| Formula | Symmetry | Functional | net magnetization [μB per atom] |
|---|---|---|---|
| KAlSiO4 | I-4 | r²SCAN | 0.00 |